* the aqueous equilibrium [Au(H2O)4]³⁺ + C3H3N2⁻ ⇌ [Au(C3H4N2)(OH)(H2O)2]²⁺ + H2O, ligand, in any protonation state: pyrazole: ωB97M-V/SMD//B3LYP-D4 with 12 explicit outer waters (remark: this method missed its lab check; the method's mean absolute error on like measurements is 1.8 log units) log₁₀ K$_{bind}$ (25 °C) 27.2, standard-state reaction Gibbs free energy (25 °C) -155.5 kJ/mol
* the aqueous equilibrium [Pt(H2O)4]²⁺ + NH3 ⇌ [Pt(NH3)(H2O)3]²⁺ + H2O: ωB97M-V/SMD//B3LYP-D4 with 12 explicit outer waters plus a DLPNO-CCSD(T) correction found without them (remark: the same calculation in ωB97M-V/SMD missed its lab check; the method's mean absolute error on like measurements is 2.3 log units) log₁₀ K$_{bind}$ (25 °C) 13.4
* [WF$_{6}$(H$_{2}$O)] + F⁻ = [WF$_{7}$]⁻ + H$_{2}$O in water: LC-ωPBE-D3(BJ)/SMD//B3LYP-D4 with no outer waters (remark: the same calculation in ωB97M-V/SMD missed its lab check; the method's mean absolute error on like measurements is 8.8 log units) log₁₀ K$_{bind}$ (25 °C) 24.0
* reaction [Ru(H$_{2}$O)$_{6}$]³⁺ + C$_{9}$H$_{6}$NO⁻ ⇌ [Ru(C$_{9}$H$_{6}$NO)(H$_{2}$O)$_{4}$]²⁺ + 2 H$_{2}$O in aqueous solution, ligand, in any protonation state: 8-hydroxyquinolinate: LC-ωPBE-D3(BJ)/SMD//B3LYP-D4 with no outer waters (remark: the same calculation in ωB97M-V/SMD missed its lab check; the method's mean absolute error on like measurements is 8.8 log units) log₁₀ K$_{bind}$ (25 °C) 37.4